Computed values

RhPt2Al3 in P4/mmm, (110) surface, 4.1 Å film; DFT-r2SCAN; work function: 4.9 eV
V4SbSe8 in F-43m, (001) surface, t_film = 5.1 Å; HISS (remark: doubtful: this k-mesh is coarse for a metal); work function: 5.5 eV
Ag6Al in R-3, (0001) surface, t_film = 4.7 Å; MVS; work function: 4.3 eV
Fe3Ga2 in R-3m, (11-20) surface, t_film = 6.1 Å; DFT-PBEsol; work function: 4.7 eV
V8Ir in I4/mmm, (110) surface, t_film = 12.6 Å; HISS; work function: 5.0 eV
Au5Cu6Zn in Immm, (001) surface, t_film = 11.8 Å; DFT-r2SCAN; work function: 4.8 eV
ZrFeNiSi2 in I-4m2, (100) surface, t_film = 5.6 Å; DFT-PBEsol; work function: 4.6 eV
YPtAl in Pnma, (010) surface, t_film = 4.4 Å; vdW-DF2; work function: 4.0 eV
Y2SiSe in I41/amd, (110) surface, 8.1 Å film; DFT-PBEsol; work function: 3.7 eV
Sr2Cu in Pnma, (010) surface, t_film = 4.3 Å; r²SCAN+SOC; work function: 2.5 eV
La2Rh2Zn in C2/c, (001) surface, t_film = 7.7 Å; DFT-r2SCAN; work function: 3.4 eV
Co3PtPd in R3m, (11-20) surface, t_film = 6.6 Å; optPBE-vdW; work function: 4.9 eV
TaRh4Al5 in P4/mmm, (110) surface, t_film = 4.2 Å; optB88-vdW; work function: 4.7 eV
Ir2Rh in I4_1/amd, (001) surface, t_film = 17.2 Å; optB86b-vdW; work function: 5.6 eV
SrPdCuAsSb in P4/nmm, (100) surface, t_film = 6.8 Å; vdW-DF3-opt1; work function: 4.1 eV
Zr2Se in P6_3/mmc, (11-20) surface, t_film = 5.2 Å; HISS; work function: 3.5 eV
LaCu2, (110)-cut slab, ≈13 Å thick, Cu → Ag substitution at the outermost Cu sites; DFT-r2SCAN; work function: 3.4 eV
BaCaIrGa in R3m, (11-20) surface, 6.5 Å film; DFT-PBEsol; work function: 2.8 eV
ErFe2B2 in I4/mmm, (100) surface, t_film = 3.6 Å; DFT-r2SCAN (remark: doubtful: the cell isn't fully relaxed); work function: 3.3 eV
Ca2MgPt2 in Immm, (100) surface, 4.3 Å film; DFT-r2SCAN; work function: 3.3 eV
Nb2V2C3 in C2/m, (001) surface, t_film = 10.0 Å; DFT-PBEsol; work function: 3.9 eV
ordered Ta0.1Nb0.9 in P4/mmm, (101) surface, t_film = 6.4 Å; DFT-r2SCAN; work function: 3.6 eV
CuAuO2 in P63/mmc, (10-10) surface, 10.3 Å film; optPBE-vdW; work function: 6.1 eV
CaRhBi2 in P4/nmm, (100) surface, 9.0 Å film; DFT-HSE06; work function: 3.8 eV
AuIn in P6_3/mmc, (10-10) surface, t_film = 7.4 Å; DFT-r2SCAN (remark: doubtful); work function: 4.0 eV
CoPtNi2 in I4/mmm, (100) surface, t_film = 5.4 Å; optB88-vdW; work function: 5.0 eV
CaSn2Bi2 in R-3m, (10-11) surface, t_film = 11.6 Å; DFT (LDA); work function: 4.5 eV
Mg2YAu in Cmcm, (100) surface, t_film = 10.9 Å; BEEF-vdW; work function: 3.7 eV
YZr2Ga, (110)-cut slab, thickness ≈ 8 Å, indices referred to the ordered cell, Hf substituted for the outermost Zr; MS-PBEl; work function: 3.1 eV
ordered Ta2Ge0.5Si0.5 in P4/mcc, (101) surface, t_film = 3.9 Å; DFT-HSE06; work function: 4.3 eV
CaPdBi, (100) film, about 11 Å thick (on the ordered crystal's own axes), with In for the outermost Bi; HSE12; work function: 3.8 eV
VGa3 in I4/mmm, (100) surface, t_film = 7.4 Å; DFT (LDA); work function: 4.6 eV